DFT results

1. Pt(111) without adsorbates, one impact of a neutral 4 eV Xe atom, θ_i = 45° from the normal, impact parameters b_1 = 1.71 Å and b_2 = 0.47 Å (both top-layer Pt), T_s = 0 K, depth = 0 at the topmost host atom, negative above: r2SCAN molecular dynamics (remark: one trajectory, not a mean) substrate kinetic energy E_k at 1.3 fs 0.00 eV, substrate kinetic energy E_k at 27.2 fs 0.00 eV, substrate kinetic energy E_k at 53.7 fs 0.00 eV, substrate kinetic energy E_k at 80.2 fs 0.00 eV, substrate kinetic energy E_k at 107.2 fs 0.01 eV, substrate kinetic energy E_k at 136.2 fs 0.15 eV
2. chlorinated monoclinic HfO2(-111), with 2.3 terminal Cl and 6.9 bridging Cl per nm², one impact of a neutral 25 eV Ar atom, normal impact, in-plane distance from the aim point 0.48 Å for Cl (height 1.1 Å) and 1.72 Å for Hf (depth 0.6 Å), sample at 0 K, depths referenced to the topmost host atom, negative outward: r2SCAN molecular dynamics (remark: one trajectory, not a mean) substrate kinetic energy E_k at 390.7 fs 7.94 eV
3. amorphous Si3N4 with NH2 and NH (rearranged configuration), one impact of a neutral 25 eV Ar atom, incident along the normal, aimed at a point 0.1 Å from the middle of the widest gap between the top atoms, on a line that passes 1.87 Å from H 2.1 Å below the top and 0.54 Å from N 3.1 Å below the top, slab at 0 K, depths below the host's highest atom, negative above it: r2SCAN molecular dynamics (remark: the total energy wasn't well conserved; one trajectory, not a mean; a learned potential made the glass) substrate kinetic energy E_k at 1.2 fs 0.00 eV, substrate kinetic energy E_k at 7.1 fs 0.00 eV, substrate kinetic energy E_k at 13 fs 0.01 eV, substrate kinetic energy E_k at 19.2 fs 0.39 eV, substrate kinetic energy E_k at 24.8 fs 3.93 eV, substrate kinetic energy E_k at 27.8 fs 7.17 eV
4. bare Cu(111), one impact of a neutral 5 eV F atom, incident along the normal, aimed at a point 0.1 Å from the highest Cu atom, on a line that passes 0.10 Å from Cu at the top and 1.36 Å from Cu 2.1 Å below the top, slab at 0 K, depths below the host's highest atom, negative above it: r2SCAN molecular dynamics (remark: the total energy wasn't well conserved; one trajectory, not a mean) substrate kinetic energy E_k at 54.6 fs 2.12 eV, substrate kinetic energy E_k at 70.7 fs 2.50 eV, substrate kinetic energy E_k at 113.4 fs 1.97 eV
5. Mo(110), with half a layer of O in threefold hollows (2×1), one impact of a neutral 25 eV Ar atom, incident along the normal, on a line that passes 0.72 Å from O 1.1 Å above the top and 0.97 Å from Mo 0.1 Å below the top, slab at 0 K, depths below the host's highest atom, negative above it: r2SCAN molecular dynamics (remark: one trajectory, not a mean) substrate kinetic energy E_k at 1.2 fs 0.00 eV, substrate kinetic energy E_k at 7.1 fs 0.00 eV, substrate kinetic energy E_k at 13.1 fs 0.06 eV, substrate kinetic energy E_k at 19.5 fs 1.76 eV, substrate kinetic energy E_k at 29.1 fs 5.19 eV, substrate kinetic energy E_k at 36.9 fs 9.19 eV
6. monolayer MoS2, one impact of a neutral 15 eV Ar atom, incident along the normal, aimed at a point 0.1 Å from the highest atom, which is S, on a line that passes 0.10 Å from S at the top and 1.73 Å from Mo 1.6 Å below the top, slab at 0 K, depths below the host's highest atom, negative above it: r2SCAN molecular dynamics (remark: one trajectory, not a mean) substrate kinetic energy E_k at 94.8 fs 3.43 eV, substrate kinetic energy E_k at 124.6 fs 5.43 eV, substrate kinetic energy E_k at 150 fs 7.18 eV, substrate kinetic energy E_k at 190.5 fs 6.20 eV, substrate kinetic energy E_k at 317.8 fs 5.30 eV
7. Br-terminated Si(100)-(2×1) (one Br per dimer atom), one impact of a neutral 15 eV Ar atom, incident along the normal, on a line that passes 0.93 Å from Br 2.1 Å above the top and 0.70 Å from Si at the top, slab at 0 K, depths below the host's highest atom, negative above it: r2SCAN molecular dynamics (remark: one trajectory, not a mean) substrate kinetic energy E_k at 180.4 fs 3.91 eV, substrate kinetic energy E_k at 516.4 fs 2.47 eV
8. graphite(0001), one impact of a neutral 14 eV Ar atom, incident at 60° from the normal, on a line that passes 1.79 Å from C at the top and 1.37 Å from C at the top, slab at 0 K, depths below the host's highest atom, negative above it: r2SCAN molecular dynamics (remark: one trajectory, not a mean) substrate kinetic energy E_k at 1.3 fs 0.00 eV, substrate kinetic energy E_k at 9.2 fs 0.00 eV, substrate kinetic energy E_k at 17.1 fs 0.01 eV, substrate kinetic energy E_k at 25.1 fs 0.04 eV, substrate kinetic energy E_k at 33.3 fs 0.17 eV, substrate kinetic energy E_k at 42 fs 0.77 eV